Crystal	Symmetry	Case	Theory	Result
ScGaAl2N4	Cmmm	-1.2% uniaxial strain along [100]	HSE06+BSE	index of refraction at 589 nm (excitons included) 2.551
Ti2SiO6	P-31m	-	TASK	calculated energy band gap 2.15 eV